Simulation summary

## Zn5Zr4Hf (P4/mmm), Ti substitutional on Hf, 1 in every 4 substituted
hybrid DFT (HSE06) results
computed gap between filled and empty levels: 0.000 eV

## VTi3O6 (Pm), neutral vacant O site (site 6 of 6), 30-atom host supercell, chemical potentials taken from the elemental phases
DFT-PBEsol results
formation energy: 5.8 eV

## Ti2Te(001) surface (I4/mmm), 13.1 Å thick
DFT-PBEsol results
work function: 4.0 eV

## Co, (0001) film, about 10 Å thick, with Ir for the outermost Co
WC results
magnetic moment: 1.0 μB per atom

## Pt2In3 (P-3m1)
hybrid DFT (HSE06) results
density of states within about 0.4 eV of the Fermi level: 0.189 states/eV per atom

## AlZn2AgS4 (I-42m), Cd substitutional on Zn, 1 in every 8 substituted
WC results
remark: doubtful: it includes the strain energy of another functional's geometry
substitution energy: 0.4 eV

## Zn2CdMg2Te5(100) surface (I-4m2), 8.9 Å thick
TM results
computed band gap: 2.0 eV

## Co4Rh(10-11) surface (R-3m), 8.8 Å thick
optB88-vdW results
density of states within about 0.2 eV of the Fermi level: 1.315 states/eV per atom
spin polarisation near the Fermi level: -52.04 %
largest spin moment on one atom: 1.925 μB